Simulation summary

Task: estimate the DFT (PBEsol) result for NbW2CN2 [P-6m2] (+1.2% uniaxial strain along [0001]).
Answer: computed band gap 0.00 eV